First-principles data

Compound & Symmetry & Theory & Result \\
\hline
ordered Ta0.5Nb0.5Mn2 & P-3m1 & r2SCAN & DOS at the Fermi level (SOC included) 0.76 per eV per atom; cohesion energy calculated with SO coupling 4.54 eV/atom \\
Sc3PtGa3 & C2/m & r2SCAN & DOS at the Fermi level (SOC included) 0.48 per eV per atom \\